At the PBEsol+DMFT level, the (11-20) surface of Ti3NiS6 (space group R-3) (5.8 Å film) shows a largest lasting moment of a d shell in the paramagnet of 0.234 μB and a largest instantaneous moment of a d shell of 1.499 μB.

According to PBEsol+DMFT, molybdenum on the aluminum site (Mo_Al) in cubic PdAl intermetallic (space group P213, #198) (1 in every 16 substituted) has a largest lasting moment of a d shell in the paramagnet of 0.576 μB and a largest instantaneous moment of a d shell of 1.967 μB.

At the PBEsol+DMFT level, hexagonal ZrMn6AlIn3Sn2 (space group P-6m2, #187) shows a largest lasting moment of a d shell in the paramagnet of 3.239 μB and a largest instantaneous moment of a d shell of 3.466 μB.

According to PBEsol+DMFT, Heusler TaCo2Al has a largest lasting moment of a d shell in the paramagnet of 0.494 μB and a largest instantaneous moment of a d shell of 1.457 μB.

At the PBEsol+DMFT level, a neutral Cu-on-S antisite (next to 3 Cr and 1 Cu) in CuGaCr4S8 (space group F-43m) (28-atom cell) (remark: not the ground state) shows a largest lasting moment of a d shell in the paramagnet of 3.437 μB and a largest instantaneous moment of a d shell of 3.623 μB.

According to PBEsol+DMFT, Zr2Ir2FeCo (space group C2/m) has a largest lasting moment of a d shell in the paramagnet of 1.676 μB and a largest instantaneous moment of a d shell of 2.303 μB.

At the PBEsol+DMFT level, rhombohedral iron germanide (Fe3Ge2) (space group R-3m, #166) shows a largest lasting moment of a d shell in the paramagnet of 1.145 μB, a largest instantaneous moment of a d shell of 2.012 μB and a mass enhancement of the quasiparticles of 2.752.

According to PBEsol+DMFT, the (010) facet of orthorhombic CrAl intermetallic (space group Pnma, #62) (4.1 Å slab) has a largest lasting moment of a d shell in the paramagnet of 1.252 μB, a largest instantaneous moment of a d shell of 2.438 μB and a mass enhancement of the quasiparticles of 2.009.

According to PBEsol+DMFT, Ga substituting for Al (site 2 of 2) in MnFeAl2 (space group I-4m2) (1 in 18) has a largest lasting moment of a d shell in the paramagnet of 2.717 μB and a largest instantaneous moment of a d shell of 3.068 μB.

At the PBEsol+DMFT level, MnSn2 (space group I4/mcm) shows a largest lasting moment of a d shell in the paramagnet of 3.000 μB and a largest instantaneous moment of a d shell of 3.285 μB.

At the PBEsol+DMFT level, Ni substituting for Fe in L10 FePt (space group P4/mmm) (1 in 16) shows a largest lasting moment of a d shell in the paramagnet of 2.610 μB and a largest instantaneous moment of a d shell of 2.832 μB.

According to PBEsol+DMFT, the (001) facet of orthorhombic HfCrAl4 intermetallic (space group Pmma, #51) (13.1 Å slab) has a largest lasting moment of a d shell in the paramagnet of 3.362 μB and a largest instantaneous moment of a d shell of 3.619 μB.

At the PBEsol+DMFT level, vanadium on the zinc site in zinc telluride (ZnTe) (25% V doping) shows a largest lasting moment of a d shell in the paramagnet of 2.987 μB and a largest instantaneous moment of a d shell of 3.134 μB.

According to PBEsol+DMFT, tetragonal Sr2MnTeO6 (space group I4/m, #87) (remark: not the ground state) has a largest lasting moment of a d shell in the paramagnet of 4.770 μB and a largest instantaneous moment of a d shell of 4.794 μB.

At the PBEsol+DMFT level, the (10-10) facet of ZrNiAl-type LaPdSn (6.6 Å slab) shows a largest lasting moment of a d shell in the paramagnet of 0.015 μB, a largest instantaneous moment of a d shell of 0.764 μB and a mass enhancement of the quasiparticles of 1.004.

According to PBEsol+DMFT, Ga substituting for Pt in Pt2Ni3 (space group I4/mmm) (1 in 10) has a largest lasting moment of a d shell in the paramagnet of 0.426 μB and a largest instantaneous moment of a d shell of 1.056 μB.